{"formula": "Ti6ZnGa", "sg": "Pm-3", "xc": "PET-OMat-S (machine-learned potential)", "bulk modulus [GPa]": 113}
{"formula": "GaGdO3", "sg": "Cmcm", "xc": "SevenNet-0 (machine-learned potential)", "shear modulus (Hill average) [GPa]": 77.59, "Young's modulus (Hill average) [GPa]": 202.0, "Poisson's ratio (Hill average)": 0.302, "longitudinal speed of sound in a polycrystal [km/s]": 5.850, "transverse speed of sound in a polycrystal [km/s]": 3.117, "elastic Debye temperature [K]": 460.2}
{"formula": "SeS", "sg": "P1", "case": "(001) in-plane biaxial strain of +3%, no out-of-plane cell relaxation", "xc": "HSE06+D3", "remark": "doubtful", "hole mass (harmonic mean over directions) [m_e]": 0.923}
{"formula": "C6H5I2N", "sg": "P212121", "case": "(010)-plane biaxial strain: -1%", "xc": "r2SCAN+D3(BJ)", "remark": "doubtful", "mean electron mass [electron masses]": 2.14}
{"formula": "Mn3Sn2Se2", "sg": "R-3m", "case": "spins ferromagnetic", "xc": "DFT-PBEsol", "net moment [μB per atom]": 0.7}
{"formula": "Ti5Ir", "sg": "P4/mmm", "xc": "PET-OMAD-S (machine-learned potential)", "remark": "without LO-TO splitting", "top optical phonon [cm⁻¹]": 289}
{"formula": "CTe2", "sg": "Pbcn", "xc": "r2SCAN+rVV10", "remark": "doubtful", "mean electron mass [electron masses]": 0.66}
{"formula": "FeCo3Al2", "sg": "P4/mmm", "case": "-0.5% uniaxial strain along [001]", "xc": "MACE-MPA-0 (machine-learned potential)", "volume [Å³ per atom]": 12}